[transition-state theory on optB88-vdW//r2SCAN+rVV10] clean (100)-oriented TiN surface, MoOCl4 adsorbed on a full inhibitor layer of ethanol (bound by EtOH → C2H5O* + ½ H2; 6.7 per nm²), surface cell area 1.78 nm² (remark: not checked against measurements; each molecule is taken to wait as the bound ion; the adsorbed precursor is ionized, so this holds only at about one per cell; with estimated vibrations): Arrhenius parameter E_a of molecular desorption at 400 °C = 1.54 eV, log10 of the rate constant for non-dissociative desorption in s⁻¹ at 250 °C = 1.7, log10 of the rate constant for non-dissociative desorption in s⁻¹ at 400 °C = 5.1, log10 of the rate constant for non-dissociative desorption in s⁻¹ at 550 °C = 7.2
[transition-state theory on HSE06-D3(BJ)//r2SCAN+rVV10] β-Si3N4(0001) with 6.0 OH and 6.0 NH per nm², (ethylcyclopentadienyl)(pyrrolyl)ruthenium adsorbed, 1.50 nm² cell (remark: not checked against measurements; the slab has a lower form): Arrhenius parameter E_a of molecular desorption at 250 °C = 1.01 eV, log10 of the rate constant for non-dissociative desorption in s⁻¹ at 150 °C = 6.2, log10 of the rate constant for non-dissociative desorption in s⁻¹ at 250 °C = 8.5, log10 of the rate constant for non-dissociative desorption in s⁻¹ at 350 °C = 10.1, log10 of the rate constant for non-dissociative desorption in s⁻¹ at 450 °C = 11.2